Simulation summary

Zr$_{4}$CN$_{3}$(110) slab in P4/mmm, 6.9 Å thick film
functional: DFT-PBEsol
work function: 2.55 eV

SrMgPtGa$_{2}$ intermetallic in Imm2, (100)-oriented surface, 6.5 Å thick film
functional: DFT-HSE06
work function: 3.41 eV

lithium zinc silicide Li$_{2}$ZnSi in F-43m, (110)-oriented surface, 4.2 Å thick film
functional: DFT-PBEsol
work function: 3.23 eV

yttrium scandium phosphide YSc$_{5}$P$_{6}$ in C2/m, (010)-oriented surface, 16.9 Å thick film
functional: N12
work function: 4.02 eV